{"compound": "Sc2S3", "system": "Se substituting for S (3-fold site) in a sheet, 1 in 21", "method": "HSE", "ionization energy [eV]": 7.72}
{"compound": "(11-20) O3-NaCoO2 surface", "system": "film 7.2 angstroms in thickness", "method": "r²SCAN", "remark": "doubtful: the run may have ended in a false, metastable or unconverged electronic or spin state", "ionization energy [eV]": 4.62}
{"compound": "(001) monoclinic SbVO4 surface", "space_group": "P2_1/c", "system": "film 10.3 angstroms in thickness", "method": "HISS", "remark": "not the ground state", "ionization energy [eV]": 6.46}
{"compound": "orthorhombic ordered InSe0.5S0.5", "space_group": "Imm2", "system": "2D slab, 1-layer", "method": "mTASK", "ionization energy [eV]": 6.44}
{"compound": "(100) tetragonal K3VO4 surface", "space_group": "I-42m", "system": "film 11.1 angstroms in thickness", "method": "HISS", "ionization energy [eV]": 6.13}
{"compound": "CsNiI3", "space_group": "P63/mmc", "system": "(10-10) surface, 20.5 Å film", "method": "HSEsol", "remark": "not the ground state", "ionization energy [eV]": 5.52}
{"compound": "monoclinic Mo2SSe2Te", "space_group": "C2/m", "system": "2D slab, 1-layer", "method": "LDA", "remark": "doubtful", "ionization energy [eV]": 5.27}
{"compound": "Rb2CuTaSe4", "space_group": "Fddd", "system": "(010) surface, 6.9 Å film", "method": "HSE", "ionization energy [eV]": 4.92}
{"compound": "SrMg2O3", "space_group": "Immm", "system": "(010) surface, 6.2 Å film", "method": "HISS+SOC", "ionization energy [eV]": 5.37}
{"compound": "CdClI", "system": "fluorine replacing chlorine (FCl) in a sheet, 1/12 substitution", "method": "GGA-PBEsol", "ionization energy [eV]": 6.34}
{"compound": "(110) chalcopyrite ZnSnN2 surface", "system": "film 6.7 angstroms in thickness", "method": "GGA-PBEsol", "ionization energy [eV]": 5.51}
{"compound": "(11-20) trigonal ordered Cd0.5Hg0.5Te surface", "space_group": "P3m1", "system": "film 11.5 angstroms in thickness", "method": "HLE17", "ionization energy [eV]": 6.46}
{"compound": "Sn4GeS4Se6", "space_group": "Cm", "system": "sheet, 2 layers", "method": "HSE06+D3(BJ)", "ionization energy [eV]": 6.57}
{"compound": "(11-20) trigonal NaMgCuF6 surface", "space_group": "P312", "system": "film 10.3 angstroms in thickness", "method": "GGA-PBEsol", "ionization energy [eV]": 8.18}
{"compound": "HfO2", "system": "(100)-oriented slab, ≈7-Å-thick layer", "method": "r²SCAN", "ionization energy [eV]": 6.07}
{"compound": "(010) orthorhombic YGe2NbO6 surface", "space_group": "Amm2", "system": "film 6.2 angstroms in thickness", "method": "LDA", "ionization energy [eV]": 6.45}
{"compound": "(100) orthorhombic Ba2CdSb2 surface", "space_group": "Cmc2_1", "system": "film 7.3 angstroms in thickness", "method": "HSEsol", "ionization energy [eV]": 3.85}
{"compound": "(11-20) wurtzite AlP surface", "system": "film 11.6 angstroms in thickness", "method": "LDA", "ionization energy [eV]": 5.90}
{"compound": "MgHg4STe4", "space_group": "Imm2", "system": "(100) surface, 9.1 Å film", "method": "mBEEF", "ionization energy [eV]": 5.41}
{"compound": "(010) monoclinic In3NAsSb surface", "space_group": "Cm", "system": "film 6.1 angstroms in thickness", "method": "HSE", "ionization energy [eV]": 5.29}
{"compound": "(100) tetragonal Al2BP2As surface", "space_group": "I-4m2", "system": "film 3.6 angstroms in thickness", "method": "GGA-PBEsol", "ionization energy [eV]": 5.03}
{"compound": "(100) tetragonal NaAg2Cl3 surface", "space_group": "I4/mmm", "system": "film 5.8 angstroms in thickness", "method": "GGA-PBEsol", "ionization energy [eV]": 5.27}
{"compound": "(100) tetragonal CdZn2SSe2 surface", "space_group": "I-4m2", "system": "film 4.0 angstroms in thickness", "method": "HISS", "ionization energy [eV]": 6.46}
{"compound": "(010) monoclinic Cs2TlAs surface", "space_group": "P2_1/m", "system": "film 7.5 angstroms in thickness", "method": "GGA-PBEsol", "ionization energy [eV]": 2.54}